Q: What does r²SCAN give for cubic rubidium hexafluorotitanate [Fm-3m, #225]?
A: The net moment is 0.00 μB/atom.